{"formula": "YZrPt", "sg": "P4/nmm, #129", "xc": "AM05", "atomic volume [Å3/atom]": 23.6}
{"formula": "alpha-GeTe", "sg": "R3m, #160", "case": "+0.75% shear strain between [0001] and [1-100]", "xc": "AM05", "theoretical min. direct gap [eV]": 0.536}
{"formula": "kesterite Cu2ZnGeTe4", "case": "+1% biaxial strain in the (110) plane", "xc": "HISS", "atomic volume [Å3/atom]": 27.5}
{"formula": "BeZn3Se2Te2", "sg": "Pmm2, #25", "case": "at 4.5 GPa", "xc": "DFT-r2SCAN", "distance from Te to its farthest first-shell neighbor [angstrom]": 2.554, "volume change [%]": -6.367}
{"formula": "SrCa3S4", "sg": "P4/mmm", "case": "+0.75% uniaxial strain along [110]", "xc": "r2SCAN+D3(BJ)", "static dielectric constant": 11.1}
{"formula": "BaSrPdAg", "sg": "Amm2, #38", "case": "+1% biaxial strain in the (001) plane", "xc": "vdW-DF-cx", "density of states within about 0.2 eV of the Fermi energy [states/eV per atom]": 0.507, "average Fermi velocity [10⁵ m/s]": 5.023, "energy relative to the unstrained structure [meV per atom]": 1.135, "mean in-plane stress σ∥ (positive = tensile) [GPa]": 0.623}
{"formula": "In3Ga3Sb2As3P", "sg": "Cm, #8", "xc": "DFT-r2SCAN", "average distance from P to its 4 nearest neighbors [angstrom]": 2.488, "average distance from As to its 4 nearest neighbors [angstrom]": 2.563}
{"formula": "BaSrTe2", "sg": "P4/mmm, #123", "case": "+2% uniaxial strain along [001]", "xc": "DFT-r2SCAN", "lattice constant a [angstrom]": 4.869, "c [angstrom]": 7.039, "ρ_calc [g/cm^3]": 4.778, "mean nearest-neighbor separation [angstrom]": 3.443, "shortest Sr–neighbor distance in the first coordination shell [angstrom]": 3.443, "distance from Sr to its farthest first-shell neighbor [angstrom]": 3.519}